crystal & system & theory & remark & surface energy σ (mean of both faces, relative to the crystal and free HCl at 0 K) [J/m2] & energy with respect to the bulk monoclinic (P21/c) phase and isolated HCl at 0 K [meV per cation] & bulk energy of the parent phase with respect to monoclinic P21/c bulk [meV per cation] & HCl adsorption energy per pair of charges placed on the faces, relative to the clean slab (negative if exothermic) [eV] \\
\hline
slab model of the orthorhombic Pca21 HfO$_{2}$ (101) surface (free-standing, 8 cation layers) & polar axis c, with 1 × (Cl⁻ added on the positive face and H⁺ added on the negative face) per 36 Å² cell & r2SCAN on r2SCAN+rVV10 geometries & not checked against measurements & 1.25 & 417.4 & 61.7 & -3.841 \\